Crystal, Symmetry, System, Theory, Result
BiCo₂MgO₆, "R3, no. 146", at a pressure of 8 GPa, TM, electronic density of states near the Fermi level (within about 0.2 eV) 0.365 states/eV per atom
SrMgPt4Sn2, R-3m, +1.5% uniaxial strain along [0001], PBEsol, electronic density of states near the Fermi level (within about 0.2 eV) 0.351 states/eV per atom
PdCu2Sn4, R-3m, -, r²SCAN, electronic density of states near the Fermi level (within about 0.2 eV) 0.361 states/eV per atom
Pd₂ZrAg, "P6₃/mmc, no. 194", -, HSE06, electronic density of states near the Fermi level (within about 0.2 eV) 0.428 states/eV per atom; G_VRH 29.96 GPa; polycrystalline Young's modulus (Hill) 84.03 GPa; elastic tensor component C11 196.3 GPa; elastic tensor component C12 128.2 GPa; elastic tensor component C13 107.3 GPa